When interstitial N in Y3AlN [Pm-3m] is calculated with r2SCAN, the binding energy Eb of one inserted N atom is 1.79 eV, the partial atomic volume of a single added N atom is 3.2 Å3 and the change in total magnetic moment of the cell on adding one N atom is 0.00 μB.
We ran r2SCAN on N at an interstitial site (N_{i}) in B2Pd13 [P-1, No. 2] and found that its binding energy Eb of one inserted N atom is -1.25 eV, its partial atomic volume of a single added N atom is 11.3 Å3 and its change in total magnetic moment of the cell on adding one N atom is 0.00 μB.
We ran r2SCAN+rVV10 on N at an interstitial site (N_{i}) in BeCd3Se4 [P-43m, No. 215] and found that its binding energy Eb of one inserted N atom is -2.97 eV, its partial atomic volume of a single added N atom is 13.2 Å3 and its change in total magnetic moment of the cell on adding one N atom is 1 μB.
When N at an interstitial site (N_{i}) in AlBa4Si3 [Pmm2, No. 25] is calculated with r2SCAN, the binding energy Eb of one inserted N atom is 1.64 eV, the partial atomic volume of a single added N atom is 4.2 Å3 and the change in total magnetic moment of the cell on adding one N atom is -2.53 μB.
We ran r2SCAN on N at an interstitial site (N_{i}) in Ba2Pd9Sb3 [C2/c, No. 15] and found that its binding energy Eb of one inserted N atom is -1.69 eV, its partial atomic volume of a single added N atom is 21.8 Å3 and its change in total magnetic moment of the cell on adding one N atom is 0.00 μB.
We ran r2SCAN on interstitial N in InGaN2 [Pmc21] (remark: may include the filling of a band) and found that its binding energy Eb of one inserted N atom is -3.25 eV.
We ran r2SCAN on N at an interstitial site (N_{i}) in IrO3 (iridium(VI) oxide) [R-3c, No. 167] (remark: with the framework broken) and found that its binding energy Eb of one inserted N atom is -0.55 eV.
When interstitial N in InGaO2 [R-3m] is calculated with r2SCAN, the binding energy Eb of one inserted N atom is -3.22 eV, the partial atomic volume of a single added N atom is 10.5 Å3 and the change in total magnetic moment of the cell on adding one N atom is 1 μB.
When interstitial N in Sr2AuGe2 [C2/m] is calculated with r2SCAN, the binding energy Eb of one inserted N atom is 0.01 eV, the partial atomic volume of a single added N atom is 7.2 Å3 and the change in total magnetic moment of the cell on adding one N atom is 0.00 μB.
We ran r2SCAN on N at an interstitial site (N_{i}) in Ni2Pd [I4/mmm, No. 139] and found that its binding energy Eb of one inserted N atom is -0.81 eV, its partial atomic volume of a single added N atom is 7.8 Å3 and its change in total magnetic moment of the cell on adding one N atom is -1.37 μB.
We ran r2SCAN on N at an interstitial site (N_{i}) in RuSm3 [Pnma, No. 62] (remark: 4f moments left out) and found that its binding energy Eb of one inserted N atom is 3.23 eV, its partial atomic volume of a single added N atom is -0.5 Å3 and its change in total magnetic moment of the cell on adding one N atom is 0.00 μB.
We ran r2SCAN on interstitial N in RbPrB12 [Fm-3m] (remark: 4f moments left out) and found that its binding energy Eb of one inserted N atom is -1.31 eV, its partial atomic volume of a single added N atom is 16.3 Å3 and its change in total magnetic moment of the cell on adding one N atom is 0.00 μB.
We ran r2SCAN on interstitial N in PtO [P42/mmc] and found that its binding energy Eb of one inserted N atom is -3.27 eV, its partial atomic volume of a single added N atom is 14.0 Å3 and its change in total magnetic moment of the cell on adding one N atom is 1.02 μB.
When N at an interstitial site (N_{i}) in Nd3Si4Zn4 [Immm, No. 71] is calculated with r2SCAN (remark: 4f moments left out), the binding energy Eb of one inserted N atom is -0.05 eV, the partial atomic volume of a single added N atom is 8.7 Å3 and the change in total magnetic moment of the cell on adding one N atom is 0.00 μB.
When N at an interstitial site (N_{i}) in Er3Ga8Rh3 [Immm, No. 71] is calculated with r2SCAN (remark: 4f moments left out), the binding energy Eb of one inserted N atom is 0.10 eV, the partial atomic volume of a single added N atom is 8.5 Å3 and the change in total magnetic moment of the cell on adding one N atom is 0.00 μB.